Formula, Method, Zn-L bond length (L bound through Ge) [angstrom], Zn-L bond length (L bound through Cl) [angstrom], IAO charge on the central Zn [e], Central-atom Zn charge from Bader charge analysis [e]
gaseous Zn(GeH3)Cl, PBE0-D3(BJ), 2.352, 2.099, 1.12, 0.67